First-principles data

## alpha-GeTe (11-20), 10.4 Å thick film
PBEsol results
electron affinity (EA): 4.26 eV
expt.: GeTe (R3m): electron affinity 4.2 eV (2e+20 carriers per cm³, from Al-Al2O3-GeTe junction, tunnelling)

## ordered GaP0.6As0.4 (11-20) [R3m], 5.9 Å thick film
PBEsol results
electron affinity (EA): 4.99 eV

## In5P3Bi2 [I-4m2], (100) surface, 8.8 Å film
r2SCAN results
electron affinity (EA): 4.06 eV

## zinc-blende InN (110), 10.6 Å thick film
BLYP results
electron affinity (EA): 4.54 eV
expt.: InN (P63mc): electron affinity 5.8 eV (approximate value)

## ordered CdS0.25Se0.75 (010) [Cm], 8.7 Å thick film
PBE results
electron affinity (EA): 4.32 eV

## diamond-cubic Ge [Fd-3m], (111) surface, 9.8 Å film, hydrogen-capped
r2SCAN results
electron affinity (EA): 3.74 eV

## ordered Sc0.8Al0.2N (010) [Immm], 4.4 Å thick film
r2SCAN results
electron affinity (EA): 2.43 eV

## B2 Mg1 O6 Sr2 (100) [C2/m], 12.0 Å thick film
HSE06@PBE results
electron affinity (EA): 0.94 eV

## Al1 Ga2 N1 P2, (010)-oriented film, ~7 Å thick, indexed on the ordered crystal's axes, outermost P replaced by As
PBE results
electron affinity (EA): 3.69 eV

## AlInGa10Te10Se2, sheet
HSE06 results
remark: doubtful
electron affinity (EA): 3.66 eV

## Se6 Sn2 Zr1 [C2/m], 2D sheet, 2L
HSE03 results
electron affinity (EA): 5.59 eV

## Sb2S3 [Pnma], sheet, 2 layers
PBE+D3 results
electron affinity (EA): 4.46 eV

## Ge2 Si3 Sn1 (100) [Imm2], 6.0-Å-thick slab passivated with hydrogen
PBEsol results
electron affinity (EA): 3.50 eV

## Y2ScInN4 [C2/m], (010) surface, 5.0 Å film
PBEsol results
electron affinity (EA): 3.26 eV

## In1 Te1 [R3m], 2D sheet, thickness 1 layer
PBE+D3(BJ) results
electron affinity (EA): 3.86 eV

## monoclinic KO3Cl (010), 5.6 Å thick film
PBEsol results
electron affinity (EA): 1.36 eV

## tetragonal SrTiO3 [I4/mcm], (100) surface, 5.5 Å film
HSE06 results
electron affinity (EA): 1.70 eV
expt.: SrTiO3 (Pm-3m): electron affinity 3.9 eV

## Sb4Se3S3, sheet
PBE results
electron affinity (EA): 4.34 eV

## ordered Sn0.5Ge0.5S2 [P2/m], 2D sheet, 2L
LDA results
electron affinity (EA): 5.93 eV

## As1 Ga3 Sb2 (010) [Imm2], 6.4 Å thick film
PBEsol+D3(BJ) results
electron affinity (EA): 4.56 eV

## Mo2 S6 W1 [Cm], 2D sheet, thickness 1 layer
PBE+D3(BJ) results
electron affinity (EA): 4.06 eV

## Br3 Cs1 Pb1 (010) [Pnma], 6.7 Å thick film
LDA results
electron affinity (EA): 2.72 eV

## ordered Ba0.5Ca0.5ZrO3 (100) [Imm2], 8.9 Å thick film
PBE results
electron affinity (EA): 2.32 eV

## orthorhombic ZnSiN2 (100), 13.1 Å thick film
PBEsol results
electron affinity (EA): 3.52 eV